Task: estimate the PET-MAD-S 1.6 (machine-learned potential) result for the NbSbF (11-20) surface (R3m, No. 160) (6.1 Å slab).
Answer: γ_surf 0.37 J/m^2

Q: What does rVV10 give for the (110) surface of InBi (F-43m) (14.2 Å film) (remark: doubtful: it includes the strain energy of another functional's geometry)?
A: The γ_surf is 0.38 J/m^2.

Q: What does PBEsol give for the nickel trialuminide (11-20) surface (R-3m, No. 166) (4.3 Å slab)?
A: The γ_surf is 1.62 J/m^2.

Q: What does PBE give for the Si5C (11-20) surface (P3m1, No. 156) (3.6 Å slab)?
A: The ionization potential (IP) is 5.05 eV.

Q: What does PET-MAD-S 1.6 (machine-learned potential) give for Cu3Zn2Pd (P-3m1, No. 164)?
A: The ω_max(Γ) of the simulation cell is 227.3 1/cm.

Q: What does PBEsol+D3 give for the MgCd2SeTe2 (11-20) surface (P3m1, No. 156) (4.5 Å slab)?
A: The conduction band minimum below the vacuum level is 3.23 eV.

Task: estimate the LDA result for the (001) surface of Mn2ZnS3 (Immm) (21.4 Å film) (remark: not the ground state).
Answer: workfunction 3.91 eV

Q: What does WC give for the (110) surface of Cu2InAl3 (Fmm2) (6.5 Å film) (remark: doubtful)?
A: The N(E) within ~0.2 eV of EF is 0.301 states/eV per atom.